Q: What does r²SCAN+rVV10 give for CaMg2SbAs (space group P3m1)?
A: The bulk modulus B is 50 GPa.

Q: What does r²SCAN give for SmGdO$_{2}$S (space group P3m1)?
A: The ΔH$_{f}$ is -3.44 eV atom⁻¹.

Task: estimate the r²SCAN result for the 121Sb Mössbauer parameters of Sc$_{2}$Zr$_{2}$BiSb (space group I4mm).
Answer: δ$_{IS}$ (Sb, rel. to InSb) 2.14 mm/s, nuclear quadrupole coupling constant of antimony 0.72 mm/s, principal component of the electric field gradient at the antimony site -1.63 ×10²¹ V/m² and Sb-site field-gradient asymmetry parameter 0.00

Q: What does r²SCAN+rVV10 give for C$_{26}$H$_{24}$CoF$_{2}$N$_{8}$O$_{10}$ (space group P$\bar{1}$)?
A: The average QTAIM charge of Co is 1.45 e, the average QTAIM charge of C is 0.64 e, the average QTAIM charge of O is -1.26 e, the average QTAIM charge of N is -1.32 e, the average QTAIM charge of H is 0.27 e and the average QTAIM charge of F is -0.68 e.